Calculated properties

| Crystal | Symmetry | System | Functional | Remark | Result |
|---|---|---|---|---|---|
| clean Cu(100) | - | band of the rock of CH3 bonded to Si (the lower in wavenumber of 2 such; 3 modes per cell) at the reacting site after the step SiMe3(NMe2) → SiMe3* + NMe2*, slab model with a cell area of 1.0 nm² | r²SCAN+rVV10 | such values missed their lab check in r2SCAN+rVV10; the product may have lower forms | harmonic wavenumber (intensity-weighted mean) 707 cm-1; harmonic wavenumber with D in place of H 519 cm-1 |
| the gas-phase ion-pair formation e⁻ + Ni(dmae)2 → Ni(dmae)⁻ + dmae⁺ (rearranged) + e⁻ | - | dmae: 2-dimethylaminoethoxo | B2GP-PLYP-D3(BJ)//ωB97X-D3(BJ) | not checked against measurements; a ground state's spin is unsure; an electronic state is unsure | thermochemical threshold energy at 0 K 9.37 eV |
| wurtzite AlN | P63mc | Os on Al's site, net spin 1 μB at charge 0 and 2 μB at charge -1 | HSE06 hybrid DFT | such values missed their lab check | emission width at 0 K (electron capture at charge 0) 0.51 eV; emission width at 0 K (hole capture at charge -1) 0.51 eV |
| Ga-Zn-O in the amorphous phase (Ga:Zn at. ratio 2:1) | - | O atom (bonded to 3 Ga and 1 Zn; 2.91 Å from the defect) at an O vacancy holding one H (charge +1; as H on metal; the missing O was bonded to 2 Ga and 1 Zn; nearest metals Ga at 1.7 Å, Zn at 2.0 Å, Ga at 2.5 Å, Zn at 2.9 Å and Ga at 3.1 Å) | LAK on r²SCAN geometries | such values missed their lab check; a learned potential made the glass; includes a lasting rearrangement of the glass | quadrupole coupling C_Q of ¹⁷O -3.26 MHz |
| tetragonal rutile SnO2 | - | F_{O}-Zn_{Sn} associate, charge 0, spin 1/2, about Cs symmetry, nucleus: Sn with 6 O at 2.06 to 2.07 Å, 4.81 Å from the atom with the most spin, mean of 2 alike | PBEsol on HSE06 geometries | - | net spin on the atom (in its Voronoi cell) 0.000 electrons |
| the reaction NH3* + O* → NH2* + OH* on Ir(100) | - | - | RPBE//rev-vdW-DF2 | a lower minimum lies just before the saddle | activation barrier from the separately adsorbed reactants 0.56 eV |
| baddeleyite-type HfO2 | - | Ti_{Hf}-O_{i} associate, charge +1, spin 1/2, about C1 symmetry, nucleus: Hf with 8 O at 2.08 to 2.35 Å, 2.17 Å from the atom with the most spin | PBEsol on HSE06 geometries | the isotropic part lacks core polarization | isotropic ¹⁷⁷Hf hyperfine coupling a -12.6 MHz; axial ¹⁷⁷Hf hyperfine coupling b (A∥ = a + 2b) -0.29 MHz |
| Hf0.5Zr0.5O2:Ga,P (6.25 and 6.25 cat%, respectively) in the monoclinic P21/c phase | - | cell and ions relaxed to zero stress, single Hf14Zr14Ga2P2O64 SQS cell | DFT-LDA | not checked against measurements | energy relative to the polar Pca21 phase -48.1 meV per formula unit |
| N diffusion along the coincidence interface of Cu(111) with N-terminated TiN(111) | - | matched at 4:3 surface cells, rotated by 30°, TiN strained by -2.4% and -2.4% | r2SCAN meta-GGA | this method missed its lab check; an idealized interface | activation energy including any defect formation (along [-101]) 1.02 eV; activation energy including any defect formation (along [1-21]) 1.02 eV; activation energy in the easiest direction minus the bulk's -0.06 eV; activation energy in the easiest direction minus the bulk's, plus the segregation energy -0.10 eV |
| wurtzite GaN | P63mc, #186 | Li_{Ga}-Sc_{Ga} associate, spin-polarized, total moment 2 μB at charge state 0 and 1 μB at charge state -1 | DD-r²SCAN | the spin is unsure; from an extrapolated curve; such barriers missed their lab check, and real ones can be far lower | classical capture barrier from the configuration-coordinate curves (electron capture at charge 0) 1.52 eV; Marcus capture barrier (electron capture at charge 0) 1.69 eV; classical capture barrier from the configuration-coordinate curves (hole capture at charge -1) 0.05 eV; Marcus capture barrier (hole capture at charge -1) 0.02 eV |
| a 5-atom Pd cluster on Rh(111) | - | lowest form found, unreacted with the surface | DFT (PBEsol) | the same calculation in r2SCAN+rVV10 missed its lab check; a larger cell may hold a lower, longer shape | energy to detach one atom as an isolated adatom 0.68 eV |
| amorphous phase of In-Ga-Zn-O with 2:3:1 cation stoichiometry | - | Ga atom (bonded to 4 O at 1.82 to 1.89 Å), melt-quench model no. 4, without defects | LAK on r²SCAN geometries | such values missed their lab check; a learned potential made the glass | quadrupole coupling C_Q of ⁷¹Ga 13.4 MHz |
| *CH3OH → *CH3O + *H on Mo(110) predosed with iodine to 6.2 atoms nm⁻² | - | periodic surface cell of 1.12 square nanometres | rev-vdW-DF2 | - | O-H distance in the transition state (breaking bond) 1.18 Å; magnitude of the transition state's imaginary frequency (rigid slab) 1037 cm-1; net Bader charge on the adsorbate in the transition state -0.37 e; zero-point correction to the forward barrier -0.18 eV |
| substitutional N on the O site in amorphous Ga-Zn-O (Ga:Zn = 1:2) | - | q = 0, bond distances in Å: N-Ga 1.89, N-Ga 1.94, N-Zn 1.95 | r2SCAN meta-GGA | a learned potential made the glass | Bader charge of that N -1.15 e |
| the aqueous oxidation of the Ge-H bond of GeH(SiH3)2-H (a cluster model of SiGe) by H2O2 with F⁻ | - | 3 further explicit waters, etchant at 1 mol/L, its parts already together, one-step oxidation | ωB97M-V/SMD//B3LYP-D4 | this method missed its lab check | electronic energy of the reactant complex relative to the separated reactants -21.2 kJ/mol; electronic energy of the product complex relative to the separated reactants -386.6 kJ/mol |
| film of SiO2 on (001) Si0.75Ge0.25 fully strained to Si | - | Ge atom (bonded to 3 Si at 2.41 to 2.53 Å and 1 Ge at 2.43 Å; 3.6 Å from the defect's centre; 6.5 Å into the Si0.75Ge0.25 from the other interface) at a Si vacancy (charge 0; 8.9 Å into the Si0.75Ge0.25 from the interface) in a stack | HSE06 hybrid DFT | one small model of the interface; the alloy is an ordered stand-in | intrinsic-atomic-orbital (IAO) charge of Ge (ground state) -0.06 e |